Simulation summary

- TlIn₃P₂Bi₂ (C2, No. 5): MACE-MPA-0 (machine-learned potential) bulk modulus 41 GPa
- Zn2Si2P3Sb (C2): DFT-PBEsol bulk modulus 81 GPa
- titanium vanadium germanide (TiVGe) (Pmm2, No. 25): SevenNet-0 (machine-learned potential) (remark: doubtful: it relaxed to a cell whose proportions differ from the given one's by over 8%) bulk modulus 143 GPa
- ordered Ta₀.₅Nb₀.₅Co₂B₂ (Cmmm, No. 65): PET-OMat-S (machine-learned potential) bulk modulus 274 GPa
- calcium lead telluride (CaPbTe₂) (R-3m, No. 166): DFT-PBEsol bulk modulus 42 GPa
- intermetallic ScAgAlSn (Pmmm, No. 47): hybrid DFT (HSE06) bulk modulus 83 GPa
- ordered KMgAs₀.₅P₀.₅ (P4mm, No. 99), 1/1 SL: PET-OMAD-S (machine-learned potential) bulk modulus 29 GPa
- silver nickel indium antimonide (AgNi₂InSb) (P3m1, No. 156): PET-OMat-S (machine-learned potential) bulk modulus 102 GPa